DFT results

crystal; system; functional; remark; C_Q(¹⁷O) [MHz]; η_Q
a-InGaZnO₄ at a low density of 4.75 g/cm³; "O atom (bonded to 1 In and 2 Ga; 2.57 Å from the defect) at an O vacancy (charge +2; the missing O was bonded to 3 In; nearest metals In at 2.3 Å, In at 2.5 Å, In at 2.7 Å, Ga at 3.2 Å and Ga at 3.6 Å)"; r²SCAN; "such values missed their lab check; a learned potential made the glass"; 5.58; 0.27